First-principles data

When F at the O position complexed with Zn at the Ga position in beta-gallium sesquioxide (space group #12) (most favourable atomic arrangement for each defect charge) is calculated with HSEsol (remark: the supercell may bias an open shell's anisotropy; not checked against measurements), the dE_f/dε_∥ ((001) biaxial strain, tension positive, charge state +1, EF = E_VBM) is -127 meV/% and the ∂E_form/∂ε for [100] uniaxial loading with free lateral relaxation, tensile strain positive, charge +1, Fermi energy at the VBM is -49 meV/%.